Formula	Space group	Method	Result
tetragonal strontium lanthanum niobium oxide SrLaNb2O8	I-4	DFT-r2SCAN	density 5.23 g/cm³
rhombohedral La3Rh2Pt7 intermetallic	R-3m	DFT-r2SCAN	volume 19.0 Å³/atom
orthorhombic Y3Sc4Ir4 intermetallic	Immm	DFT-r2SCAN	colour CIELAB (L*) 73; colour CIELAB (a*) 3; colour CIELAB (b*) 1; colour CIELAB (C*) 3
CdIn4As4S	R3m	DFT-HSE06	computed least direct gap 0.47 eV; computed band gap with spin-orbit coupling 0.35 eV; computed least direct gap with spin-orbit coupling 0.35 eV